DFT results

Task: estimate the r²SCAN+rVV10//rev-vdW-DF2 result for the dissociation of Zn(C2H5)(hfac)* into Zn(C2H5)* and hfac* on Ir(111) (hfac: hexafluoroacetylacetonate) (remark: the same calculation in rev-vdW-DF2 missed its lab check).
Answer: intrinsic activation energy of the surface step, from the adsorbed reactant 0.55 eV and transition-state energy referenced to the vapour-phase reactant -2.92 eV

Task: estimate the ωB97M-V//r²SCAN+rVV10 result for the reaction Ga(acac)2* + Hacac(g) → Ga(acac)3* + H* (on O) at a top Ga atom (originally bonded to 3 O) on clean β-Ga2O3(010) surface (surface unit cell of 1.37 nm²) (remark: not checked against measurements; a state may be metastable; crowded by its periodic images; the surface is metastable, as it has a lower form).
Answer: reaction energy for uptake of the ligand -2.37 eV